| Formula | Case | Functional | Remark | Result |
|---|---|---|---|---|
| alpha-quartz SiO2 | germanium–fluorine defect pair (Ge(Si)–F(O)), most stable geometry for each charge state | HSE06 | not checked against measurements | minimum principal component of the elastic dipole tensor, charge state -1, Fermi level at the valence band maximum (positive for expansion) -1.5 eV; median eigenvalue of P_ij for q = -1 and E_F = E_v (positive = lattice expansion) -0.6 eV; P_1 in the -1 charge state for E_F = E_v (elastic dipole principal values ordered P_1 ≥ P_2 ≥ P_3, positive for dilatation of the crystal) 4.6 eV |
| uncovered (111) face of platinum | O atom (in C5O5W; bonded to C; O-C 1.16 Å; one of 4 alike) of the adsorbed product of the step W(CO)6 → W(CO)5* + CO*, coverage 0.94 × 10¹⁴ cm⁻² | PBEsol ΔSCF on r2SCAN+rVV10 geometries | its lab check passed, but had no case like this; the program warned about the relaxation's electronic state; the product may have lower forms | E_B(O 1s) (E_F = 0, calibrated to one experimental line) 531.03 eV |
| dehydrogenation of the ethyl ligand, Ru(C2H5)Cp(CO)2* → Ru(C2H4)Cp(CO)2* + H*, on Ru(10-15) bearing 4.1 C2H5 per nm² | lateral cell area: 1.69 nm² | rev-vdW-DF2 | - | C-H bond length in the transition state (breaking bond) 1.53 Å; abs(ν_imag) at the TS, rigid slab 814 1/cm; net adsorbate charge at the transition state from Bader analysis -1.05 e; ZPE difference between transition state and initial state -0.10 eV |
| surface reaction CH3C(CH3)CH3(ad) → CH3C(CH2)CH3(ad) + H(ad) on the Si termination of tetragonal WSi2(112) in the presence of preadsorbed Si (14.5 atoms per nm²) | lateral cell area: 1.24 nm² | harmonic transition-state theory on r2SCAN+rVV10//rev-vdW-DF2 | the same calculation in rev-vdW-DF2 missed its lab check on clean surfaces' barriers; the surface itself rearranges; an adsorbed state may be short-lived; the layer rearranges into a lower form than its reference; the search may have missed a lower arrangement of the layer | log₁₀(k_−1/s⁻¹), reverse step, per site with θ = 1 for each reacting adsorbate, T = 300 °C -7.2 |
| acac dissociation from adsorbed Ir(acac)(CO)2 into Ir(CO)2* + acac* on H-precovered Ir(211) (5.5 H/nm²) | 1.82 nm² cell, acac: acetylacetonate | optB88-vdW//rev-vdW-DF2 | the same calculation in rev-vdW-DF2 missed its lab check on clean surfaces' barriers; an adsorbed state may be short-lived | activation barrier relative to the adsorbed reactant 0.24 eV |
| Mg_Ga near the a-HfO2/a-InGa3Zn2O8 interface | 0.5 Å from interface 2 in a-InGa3Zn2O8, coordinated by 4 O | r2SCAN | one site in one model; involves a charge at which the stack's own anions bond to each other; the same calculation in HSE06 missed its lab check | +1/-1 trap level above the valence band edge of amorphous InGa3Zn2O8 0.45 eV |
| underdense amorphous InGaZnO4 of density 5.24 g/cm³ | Ga atom (bonded to 4 O; 2.92 Å from the defect) at interstitial H (charge -1; as a hydroxyl; nearest metals Zn at 2.5 Å, Zn at 2.6 Å, In at 2.8 Å, Ga at 2.9 Å and Zn at 3.1 Å) | LAK on r2SCAN geometries | such values missed their lab check; a learned potential made the glass; the structure isn't a minimum in HSE06; metals trap two of the electrons, and in HSE06 such forms are almost never as stable as charge +1 | ⁷¹Ga quadrupolar coupling constant C_Q 25.0 MHz |
| clean Ge(100)-p(2×2) with buckled dimers | reaction BCl3 → BCl2* + Cl* (dissociative adsorption), lateral cell area of 1.28 nm² | r2SCAN+rVV10 | not checked against measurements | energy of adsorption before reaction, with negative values for bound states -0.99 eV; E_rxn (product vs. separated reactants) -1.31 eV; energy of reaction from isolated reactants to product, at the best site identified -1.49 eV |